compound, space group, theory, result
Sr5YSe6, C2/m, r2SCAN+rVV10, absorption of a small sphere in water (400 to 700 nm) 0.88 μm²/μm³; absorption of a small sphere in water (700 to 1350 nm) 13 μm²/μm³
trigonal GeI₆TlV, P312, r2SCAN+U+rVV10, "sizes of spin moments (with spin-orbit coupling, V) 2.48 μB"
cubic HfInRhRu, F-43m, hybrid DFT (HSE06), calculated band gap 0.00 eV
triclinic C₇H₇LaN₂O₈, P-1, r2SCAN+rVV10, mean Bader charge (La) 2.31 e; mean Bader charge (C) 1.08 e; mean Bader charge (O) -1.27 e; mean Bader charge (N) -1.29 e; mean Bader charge (H) 0.41 e